PBEsol on HSE06 geometries predicts that the V_O–Ga_Zr complex in baddeleyite (zirconium(IV) oxide) (charge -2, spin 1/2, on the O site with 3 Zr at a mean 2.09 Å, about C1 symmetry, nucleus: Zr with 7 O at 2.05 to 2.28 Å, 3.38 Å from the atom with the most spin) (remark: hardly checked against measurements for such a metal; the orbital term is left out, and may be large; the isotropic part lacks core polarization) has an axial hyperfine parameter b of ⁹¹Zr (defined by A∥ = a + 2b) of -2.02 MHz.